First-principles data

Formula	Symmetry	System	Theory	Remark	Result
Ba2Au2SnAs	P-6m2	neutral Au vacancy (next to 3 As), 24-atom cell	r2SCAN+SOC	-	density of states within about 0.4 eV of the Fermi level 0.531 states/eV per atom
Ni5O8 (100) surface	No. 12	t_film = 9.0 Å	r2SCAN+rVV10	not the ground state	surface energy 0.95 J/m²
CrPPd5	No. 123	neutral antisite P on the Cr sublattice, supercell size: 28 atoms	DFT-LDA	-	density of states within about 0.4 eV of the Fermi level 0.622 states/eV per atom; spin polarisation near the Fermi level 61.08 %; net spin moment of the cell 10.67 μB; largest spin moment on one atom 3.145 μB
ordered Hf0.75Zr0.25S1.25Se0.75	No. 156	neutral antisite S on the Se sublattice (site 2 of 3), supercell size: 36 atoms	B3LYP	-	theoretical widest gap near the Fermi level 1.237 eV; theoretical gap between filled and empty levels 1.237 eV